compound  symmetry  theory  remark  structural energy difference relative to the Cmcm form [meV per atom]
MgTi₂O₅  Pmmn  rigid-ion Morse (force field)  doubtful: it relaxed to a cell whose proportions differ from the given one's by over 8%  178.8
SnTe  P6₃/mmc  PW91  doubtful: it includes the strain energy of another functional's geometry  11.83
LiNbO3-type TiFeO₃  -  GGA-PBEsol  doubtful: it includes the strain energy of another functional's geometry  -96.99
AuO2  P42/mnm  DFT-LDA  doubtful: it includes the strain energy of another functional's geometry  -149.0
tetragonal SrHfO₃  -  r2SCAN+rVV10  doubtful: it includes the strain energy of another functional's geometry  0.88
rock-salt SnS  Fm3̄m  PET-MAD-S 1.6 (machine-learned potential)  -  58.57
ilmenite NaNbO₃  -  DFT-LDA  doubtful: it includes the strain energy of another functional's geometry  5.60
Ag₂S  P2₁2₁2₁  r2SCAN meta-GGA  -  25.28
B2 AgCl  -  PW91  doubtful: it includes the strain energy of another functional's geometry  106.0
perovskite CdVO₃  Pnma  MACE-MPA-0 (machine-learned potential)  -  22.32
hexagonal-diamond Ge  P6₃/mmc  GGA-PBE  doubtful: it includes the strain energy of another functional's geometry  -69.37
epsilon-MoO₃  -  rev-vdW-DF2  -  -17.53
NaOH  Pbcm  GGA-PBE  -  7.52
cubic SrZrO₃  Pm3̄m  GGA-PBE  doubtful: it includes the strain energy of another functional's geometry  44.68
InI  P6₃/mmc  SCAN  -  119.2